Computed values

| compound | case | theory | remark | energy of the 0/-1 transition level relative to the valence-band edge of In0.5Ga0.5As [eV] |
|---|---|---|---|---|
| As on Ga's site with added H near the interface of Al2O3 on cation-terminated In0.5Ga0.5As(001) | 3.1 Å into the In0.5Ga0.5As from interface 1, its upper cation-terminated (001) face against Al2O3 | r²SCAN | one site in one model; one charge is only metastable; its depth differs with its charge; the same calculation in HSE06 missed its lab check | 0.52 |